DFT results

## MgIr2Sn2 in Pmmn, neutral Mg vacancy defect (VMg), 30-atom host supercell
DFT-r2SCAN results
mean radial displacement of the defect's first coordination shell (positive outward): -0.021 Å
largest host-atom relaxation distance: 0.104 Å

## AgCu2 in Fd-3m, neutral Ag-on-Cu antisite defect (AgCu), 48-atom host supercell
DFT-r2SCAN results
mean radial displacement of the defect's first coordination shell (positive outward): 0.076 Å
largest host-atom relaxation distance: 0.087 Å

## ordered Mg0.2Cd0.8S0.6Se0.4 in P1, neutral Se vacancy defect (VSe) (next to 3 Cd and 1 Mg), 30-atom host supercell
DFT-r2SCAN results
mean radial displacement of the defect's first coordination shell (positive outward): -0.322 Å
largest host-atom relaxation distance: 0.660 Å

## W4Cr5 in I4/mmm, neutral W vacancy, 27-atom cell
DFT-r2SCAN results
mean radial displacement of the defect's first coordination shell (positive outward): -0.018 Å
largest host-atom relaxation distance: 0.073 Å

## BaCa2ZnSe4 in Cmcm, neutral Zn vacancy defect (VZn), 32-atom host supercell
DFT-r2SCAN results
mean radial displacement of the defect's first coordination shell (positive outward): 0.045 Å
largest host-atom relaxation distance: 0.151 Å

## In7As5Sb2 in Cm, neutral Sb vacancy defect (VSb) (site 1 of 2), 42-atom host supercell
DFT-r2SCAN results
mean radial displacement of the defect's first coordination shell (positive outward): -0.402 Å
largest host-atom relaxation distance: 0.646 Å

## ordered In0.75Al0.25Sb in Pm, neutral Al vacancy defect (VAl), 32-atom host supercell
DFT-r2SCAN results
mean radial displacement of the defect's first coordination shell (positive outward): -0.271 Å
largest host-atom relaxation distance: 0.421 Å

## ScPd5In2 in I4/mmm, neutral Sc-on-In antisite defect (ScIn), 32-atom host supercell
DFT-r2SCAN results
mean radial displacement of the defect's first coordination shell (positive outward): -0.014 Å
largest host-atom relaxation distance: 0.032 Å

## TaW2S6 in Cm, neutral S vacancy (site 4 of 6), 27-atom cell
r2SCAN+D3(BJ) results
mean radial displacement of the defect's first coordination shell (positive outward): -0.034 Å
largest host-atom relaxation distance: 0.094 Å

## CaPd2P2 in P2/m, neutral P-on-Pd antisite (site 2 of 2), 30-atom cell
DFT-r2SCAN results
mean radial displacement of the defect's first coordination shell (positive outward): 0.121 Å
largest host-atom relaxation distance: 0.121 Å

## Ge3Sb2Se2Te4 in Cm, neutral Te vacancy defect (VTe) (site 2 of 4), 33-atom host supercell
r2SCAN+rVV10 results
mean radial displacement of the defect's first coordination shell (positive outward): -0.121 Å
largest host-atom relaxation distance: 0.350 Å

## Y6Si2SbTe3 in P-1, neutral Y vacancy (next to 3 Si and 3 Te), 36-atom cell
DFT-r2SCAN results
mean radial displacement of the defect's first coordination shell (positive outward): 0.048 Å
largest host-atom relaxation distance: 0.066 Å

## UAsTe in P4/nmm, neutral U vacancy defect (VU), 24-atom host supercell
DFT-PBEsol results
mean radial displacement of the defect's first coordination shell (positive outward): -0.040 Å
largest host-atom relaxation distance: 0.096 Å

## ordered Mg0.75Zn0.25Pt in I4/mmm, neutral Mg-on-Zn antisite defect (MgZn), 32-atom host supercell
DFT-r2SCAN results
mean radial displacement of the defect's first coordination shell (positive outward): 0.025 Å
largest host-atom relaxation distance: 0.029 Å

## ZrGe4SiN8 in R3m, neutral N vacancy defect (VN) (next to 3 Ge and 1 Si), 28-atom host supercell
DFT-r2SCAN results
mean radial displacement of the defect's first coordination shell (positive outward): 0.151 Å
largest host-atom relaxation distance: 0.602 Å

## Hf2NbVN4 in Cm, neutral N vacancy defect (Va_N) (next to 4 Hf, 1 Nb and 1 V), 32-atom host supercell
DFT-r2SCAN results
mean radial displacement of the defect's first coordination shell (positive outward): -0.009 Å
largest host-atom relaxation distance: 0.055 Å

## Sc2Ga3AlN6 in P2/m, neutral N vacancy defect (VN) (next to 2 Al, 2 Ga and 2 Sc), 24-atom host supercell
DFT-r2SCAN results
mean radial displacement of the defect's first coordination shell (positive outward): 0.019 Å
largest host-atom relaxation distance: 0.265 Å

## Sc2GeSb2Te7 in P-3m1, neutral Ge-on-Sb antisite defect (GeSb), 36-atom host supercell
r2SCAN+rVV10 results
mean radial displacement of the defect's first coordination shell (positive outward): -0.076 Å
largest host-atom relaxation distance: 0.110 Å

## TiTaSi in P31m, neutral Ta-on-Ti antisite defect (TaTi), 27-atom host supercell
DFT-r2SCAN results
mean radial displacement of the defect's first coordination shell (positive outward): 0.014 Å
largest host-atom relaxation distance: 0.057 Å

## RbTlS in R3m, neutral Tl-on-Rb antisite, 36-atom cell
DFT-HSE06 results
mean radial displacement of the defect's first coordination shell (positive outward): 0.021 Å
largest host-atom relaxation distance: 0.158 Å

## Ti2NbTa2C5 in R-3m, neutral Ti vacancy defect (VTi), 40-atom host supercell
DFT-r2SCAN results
mean radial displacement of the defect's first coordination shell (positive outward): 0.073 Å
largest host-atom relaxation distance: 0.080 Å

## BaPdI4O12 in P1, neutral O vacancy defect (VO) (site 9 of 12), 36-atom host supercell
DFT-HSE06 results
mean radial displacement of the defect's first coordination shell (positive outward): -0.001 Å
largest host-atom relaxation distance: 0.320 Å

## MgWRh6 in P4/mmm, neutral Rh vacancy (site 1 of 2), 32-atom cell
DFT-r2SCAN results
mean radial displacement of the defect's first coordination shell (positive outward): -0.020 Å
largest host-atom relaxation distance: 0.038 Å

## Pb3CdSeTe3 in Pmmm, neutral Pb vacancy defect (VPb) (site 2 of 2), 32-atom host supercell
DFT-r2SCAN results
mean radial displacement of the defect's first coordination shell (positive outward): 0.003 Å
largest host-atom relaxation distance: 0.157 Å

## ordered Ga0.25Al0.75N in Cc, neutral N vacancy defect (VN) (site 4 of 4), 32-atom host supercell
DFT-r2SCAN results
mean radial displacement of the defect's first coordination shell (positive outward): -0.029 Å
largest host-atom relaxation distance: 0.101 Å

## TiMo5PtAl in Pmm2, neutral Mo-on-Pt antisite defect (MoPt), 32-atom host supercell
DFT-r2SCAN results
mean radial displacement of the defect's first coordination shell (positive outward): -0.003 Å
largest host-atom relaxation distance: 0.049 Å

## Pb6S3Se2Te in P-3m1, neutral Te-on-Se antisite defect (TeSe), 36-atom host supercell
DFT-HSE06 results
mean radial displacement of the defect's first coordination shell (positive outward): 0.100 Å
largest host-atom relaxation distance: 0.104 Å

## Ba2AgAuAs2 in P-6m2, neutral Ag vacancy defect (VAg), 24-atom host supercell
DFT-r2SCAN results
mean radial displacement of the defect's first coordination shell (positive outward): 0.003 Å
largest host-atom relaxation distance: 0.107 Å

## TaMoSSe3 in P3m1, neutral Ta vacancy defect (VTa) (next to 3 S and 3 Se), 48-atom host supercell
r2SCAN+D3(BJ) results
mean radial displacement of the defect's first coordination shell (positive outward): 0.072 Å
largest host-atom relaxation distance: 0.551 Å

## Li2MgZrSe4 in P2/m, neutral Zr vacancy defect (VZr), 32-atom host supercell
DFT-r2SCAN results
mean radial displacement of the defect's first coordination shell (positive outward): 0.067 Å
largest host-atom relaxation distance: 0.130 Å

## Ti3CrN4 in R-3m, neutral Ti vacancy defect (VTi) (site 2 of 2), 32-atom host supercell
DFT-PBEsol results
mean radial displacement of the defect's first coordination shell (positive outward): 0.064 Å
largest host-atom relaxation distance: 0.102 Å

## Ti2Ir2NiCuGa2 in P-4m2, neutral Ir-on-Cu antisite defect (IrCu), 32-atom host supercell
DFT-r2SCAN results
mean radial displacement of the defect's first coordination shell (positive outward): 0.032 Å
largest host-atom relaxation distance: 0.045 Å